DFT results

hexagonal Pd2Si (P-62m, #189), osmium-on-silicon substitution (Os(Si)), the lowest of the inequivalent sites, rich limits set by the pure elements or spontaneous vacancies, ignoring other compounds by RPBE on r2SCAN geometries (remark: not checked against measurements) -> solution energy of Os under Pd-rich conditions, relative to bulk Os 1.95 eV, solution energy of Os under Si-rich conditions, relative to bulk Os 3.93 eV
a-HfO2 with 6.7 OH per nm², modified by swapping OH for Cl at 5.0 per nm², recoil ejection of HfCl from the surface, kick along the outward normal to the group HfCl as a whole, which has 3 Hf-O and 2 Hf-Cl bonds to the surface and whose Hf lies 2.36 Å below the highest atom, 1.19 nm² cell at 0 K by r2SCAN molecular dynamics (remark: not checked against measurements; a learned potential made the glass) -> kinetic energy left in the outward centre-of-mass motion of HfClO(OH) once free of the surface, estimated for a recoil of 14.41 eV 1.10 eV, kinetic energy left in the outward centre-of-mass motion of HfClO(OH) once free of the surface, estimated for a recoil of 18.75 eV 3.41 eV, kinetic energy left in the outward centre-of-mass motion of HfClO(OH) once free of the surface, estimated for a recoil of 26.79 eV 8.71 eV